* BiAlO3, (100) film, about 8 Å thick (on the ordered crystal's own axes): HLE17 ionization potential (IP) 7.05 eV
* trigonal InSbSe3 (P3m1), 2D form, 2-layer slab: r²SCAN+D3(BJ) (remark: doubtful) ionization potential (IP) 4.94 eV